DFT results

Compound, Theory, Remark, Jump rate per path over the step edge to the lower terrace at 25 °C [s⁻¹], Jump rate per path over the step edge to the lower terrace at 100 °C [s⁻¹], Jump rate per path over the step edge to the lower terrace at 250 °C [s⁻¹], Jump rate per path over the step edge to the lower terrace at 400 °C [s⁻¹]
isolated Au(ads) at step B (triangular microfacet) of Zr(0001), transition-state theory on PBEsol, the same calculation in r2SCAN+rVV10 missed its lab check on barriers, 1.4, 380, 220000, 7.4e+06